With rSCAN, we obtain for a sheet of MgGe2I6 in C2/m (1 layer) (remark: doubtful: it includes the strain energy of another functional's geometry) an energy of formation of -0.75 eV/atom.
Calculations on gamma-Ba4Ta2O9 in P63/m with SevenNet-0 (machine-learned potential) yield an energy of formation of -3.01 eV/atom.
With r2SCAN+D3(BJ)-ATM, we obtain for Ca5Mg in P-6m2 an energy of formation of 0.04 eV/atom.
Calculations on Ag2Cu3In in Cm with N12 (remark: doubtful: it includes the strain energy of another functional's geometry) yield an energy of formation of 0.04 eV/atom.
Calculations on IrBiSb in P21/c with vdW-DF-cx (remark: doubtful: it includes the strain energy of another functional's geometry) yield an energy of formation of -0.08 eV/atom.
With r2SCAN, we obtain for Zr3Au3Cu2 in P-62m an energy of formation of -0.42 eV/atom.
With r2SCAN, we obtain for Ti3NbNi4 in I4mm an energy of formation of -0.27 eV/atom.
With PET-OMAD-S (machine-learned potential), we obtain for InAl3As3Sb in R3m an energy of formation of -0.27 eV/atom.
With PBEsol+D3(BJ), we obtain for AgCuAlGaSe4 in Pm an energy of formation of -0.37 eV/atom.
With vdW-DF-C09, we obtain for BaSn3O4 in P-62c (remark: doubtful: it includes the strain energy of another functional's geometry) an energy of formation of -1.88 eV/atom.
In the lab, Al2O3 (rhombohedral, R-3c) shows a formation enthalpy of -1675.7 kJ/mol (298 K). Calculations on Al2O3 in Pbcn with WC (remark: doubtful: it includes the strain energy of another functional's geometry) yield an energy of formation of -3.10 eV/atom.
With r2SCAN, we obtain for Sc3Rh4Cu in R-3m an energy of formation of -0.85 eV/atom.
Calculations on Sr2MgSb2 in Cmc21 with r2SCAN yield an energy of formation of -1.13 eV/atom.
Calculations on IrNiCuAlGa2 in I4mm with PBEsol yield an energy of formation of -0.39 eV/atom.
Calculations on CoVO4 in C2/m with r2SCAN+rVV10 yield an energy of formation of -2.04 eV/atom.
With PBEsol, we obtain for VIrCoAl in F-43m an energy of formation of -0.55 eV/atom.
With r2SCAN+SOC, we obtain for La3Cu in Pnma (remark: doubtful: it includes the strain energy of another functional's geometry) an energy of formation of -0.07 eV/atom.
With PBEsol, we obtain for BaZnGe in P63/mmc an energy of formation of -0.49 eV/atom.
With HSE06, we obtain for bismuth indate (BiInO3) in R3c an energy of formation of -1.38 eV/atom.
With r2SCAN, we obtain for CaPtAl in P4/nmm an energy of formation of -1.04 eV/atom.
With SCAN+rVV10, we obtain for ordered Bi2Te0.5Se1.5S in Cm (remark: doubtful: it includes the strain energy of another functional's geometry) an energy of formation of -0.31 eV/atom.
Calculations on Ba2CaS3 in Immm with HSE06 yield an energy of formation of -2.24 eV/atom.
Calculations on Bi2Se3O10 in C2/c with LDA (remark: doubtful: it includes the strain energy of another functional's geometry) yield an energy of formation of -1.00 eV/atom.
With r2SCAN+rVV10, we obtain for Ni2Zn2Ge in P-3m1 (remark: doubtful: it includes the strain energy of another functional's geometry) an energy of formation of -0.22 eV/atom.